A Ga atom (neighbours O at 1.82, 1.85, 1.86 and 1.92 Å; nearest metal Zn at 2.86 Å; 4.12 Å from the defect) at an O vacancy (charge +1; the missing O was bonded to 2 In and 1 Ga; nearest metals In at 1.7 Å, Ga at 1.9 Å, In at 2.3 Å, Ga at 3.7 Å and Ga at 3.7 Å) in non-crystalline InGaZnO₄ was studied in r2SCAN (remark: a learned potential made the glass; this form is never the stable one in HSE06), where its local s spin magnetization inside the PAW sphere equals 0.003 electrons, its p-projected spin density integrated over the atomic PAW sphere equals 0.004 electrons and its local d spin magnetization in the PAW sphere equals 0.001 electrons.